r²SCAN shifted to the HSE06 gap run on Li5BSe4 in Pmmn, No. 59 finished: RI at 589 nm (along a) = 2.18, refractive index along the b axis at 589 nm = 2.26, refractive index at 589 nm for light polarized along c = 2.17
r²SCAN+U run on VCaF4 in C2/c, No. 15 finished: Bader volume averaged over Ca sites = 11.4 Å^3, Bader volume averaged over V sites = 10.9 Å^3, Bader volume averaged over F sites = 13.5 Å^3
r²SCAN+rVV10 run on ZrAgBa2Te5 in Cmc2_1, No. 36 finished: N_4d(E_F) of Ag in states/(eV·Ag atom) = 0.23, N_5d(E_F) of Ba in states/(eV·Ba atom) = 0.073, N_4d(E_F) of Zr in states/(eV·Zr atom) = 0.27, N_5s(E_F) of Te in states/(eV·Te atom) = 0.005, N_5p(E_F) of Te in states/(eV·Te atom) = 0.59
r²SCAN run on Nb2Pt9Zn in P4/mmm finished: 11 component of the elastic stiffness tensor in Voigt notation = 360 GPa, 12 component of the elastic stiffness tensor in Voigt notation = 204 GPa, 13 component of the elastic stiffness tensor in Voigt notation = 199 GPa, 33 component of the elastic stiffness tensor in Voigt notation = 347 GPa, 44 component of the elastic stiffness tensor in Voigt notation = 124 GPa, 66 component of the elastic stiffness tensor in Voigt notation = 126 GPa
HSE run on MnRbCsF6 in F-43m, No. 216 finished: calculated min. direct gap = 5.74 eV
r²SCAN run on RuSrRa2O6 in Fm-3m, No. 225 finished: Bader volume averaged over Ra sites = 26.7 Å^3, Bader volume averaged over Sr sites = 14.9 Å^3, Bader volume averaged over Ru sites = 9.1 Å^3, Bader volume averaged over O sites = 13.8 Å^3
HSE run on Zr2Pb4Sb2O13 in Imm2, No. 44 finished: calculated min. direct gap = 3.39 eV, calculated E_g^SOC = 2.39 eV, calculated lowest direct energy gap with spin–orbit effects = 3.26 eV
r²SCAN run on PdCa in Pnma, No. 62 finished: Bader volume averaged over Ca sites = 14.6 Å^3, Bader volume averaged over Pd sites = 31.7 Å^3